Task: estimate the r2SCAN result for hexagonal ruthenium metal [No. 194] (under uniaxial tension along [10-11], all other stress components relaxed).
Answer: shortest Ru-Ru distance (among the unstrained crystal's neighbours, at the highest stress) 2.57 Å and longest Ru-Ru distance (among the unstrained crystal's neighbours, at the highest stress) 2.98 Å